Computed values

Zn2GeVAs4 [No. 121]
functional: DFT (r2SCAN)
remark: not the ground state
net spin moment: 0.1 μ_B/atom

In2Al2NAs3 [No. 25], -2% uniaxial deformation along [001]
functional: DFT (r2SCAN)
density of states within about 0.2 eV of the Fermi energy: 0.020 states/eV per atom
energy difference ΔE with respect to the unstrained lattice: 1.700 meV per atom
applied uniaxial stress (σ > 0 for tension): -1.186 GPa

Cu2SrGeS4 [I-42m]
functional: optB86b-vdW
theoretical energy band gap: 0.9 eV
experiment: Cu2SrGeS4 (trigonal): band gap = 2.8 eV

H4SnNCl3 [No. 146]
functional: TPSSh
theoretical direct band gap: 3.502 eV

Ag2CuF4 [No. 64]
functional: RS-DDH
largest on-site spin moment: 0.784 Bohr magnetons

SrMgO4 [No. 5]
functional: MACE-MPA-0 (machine-learned potential)
mean atomic volume: 13 A^3/atom

monoclinic Ba2BiTaO6, (010)-plane biaxial strain: -3%
functional: hybrid DFT (HSE06)
longest Ba–X distance (X = first-shell neighbor): 2.782 Å
lattice strain Δd/d0 of the (010) planes: 2.592 %

CuBS2 [No. 4], +1.5% [001] uniaxial strain, lateral dimensions fixed
functional: DFT (r2SCAN)
average electron effective mass: 0.89 mₑ

SrPdZnAsSb [No. 129]
functional: MS-B86bl
density of states within about 0.2 eV of the Fermi energy: 0.486 states/eV per atom

NiTe2 [R-3m]
functional: PBEsol+DMFT
largest long-lived d-shell local moment in the paramagnetic state: 0.111 Bohr magnetons
largest unscreened (instantaneous) d-shell local moment: 1.027 Bohr magnetons
quasiparticle mass renormalisation: 1.184

SiP4Se7 [No. 164]
functional: BEEF-vdW
lowest q = 0 optical phonon frequency ν_opt (minus sign if imaginary): -150.4 cm^-1

Hf3Zr3PtLi [No. 146]
functional: PET-OMat-S (machine-learned potential)
C44: 28.92 GPa
isotropic Poisson ratio (VRH): 0.433
longitudinal sound velocity vl (polycrystalline): 3.324 km s⁻¹
aggregate shear-wave velocity VS: 1.139 km s⁻¹
elastic-constant Debye temperature TD: 140.9 K